Computed values

At the r²SCAN level, Ge1 Li8 O6 in P6₃cm, no. 185 shows a hole mass (harmonic mean over directions) of 2.362 m_e. According to AM05, wurtzite indium nitride in P6₃mc, no. 186 (-1% uniaxial strain along [0001]) has an energy relative to the unstrained cell of 0.882 meV/atom and a uniaxial stress, positive in tension of -1.703 GPa. According to GGA-PBEsol, a 2D slab of Mg1 P2 S6 Zr1 (remark: doubtful: the cells may be in different spin or electronic states, so their differences needn't come from the stated change) has a work function of 4.3 eV. According to GGA-PBE, Ni3Cu3Sn2 in Pmm2 has a lattice constant a of 4.311 Å, a lattice constant b of 5.436 Å, a lattice constant c of 4.678 Å, a density of 9.152 g/cm³, a mean distance to the nearest neighbour of 2.614 Å and a shortest distance from Sn to its first shell of neighbours of 2.667 Å.